Computed values

Crystal  Symmetry  System  Theory  Remark  Electronic DOS in a window of about ±0.4 eV centered on the Fermi energy [states/eV per atom]
platinum indium phosphide (Pt8In2P)  Cmmm  germanium-on-indium substitution, 1 in 6  DFT-HSE06  -  0.303
TaW3SSe7  P3m1  -  DFT-HSE06  -  0.167
Si7C3Ge4  P1  Sn substituting for Si (site 6 of 7), 1 in 14  DFT-PBEsol  -  0.104
La-Sc-Al compound LaScAl2  Fm-3m  neutral missing scandium atom, 32-atom cell  DFT-HSE06  -  0.370
Ni-Au-Zn compound NiAuZn6  P4/mmm  neutral missing zinc atom (next to 4 Ni and 8 Zn), 32-atom cell  DFT-PBEsol  -  0.288
HfZrCN  I-4m2  neutral Hf-on-Zr antisite (next to 4 C and 2 N), 32-atom cell  HSEsol  -  0.199
face-centered cubic Ag  -  substitutional aluminum impurity, 1 in 27  rVV10  doubtful  0.318
Zr-Rh compound ZrRh2  Pnma  -  DFT-HSE06  -  0.517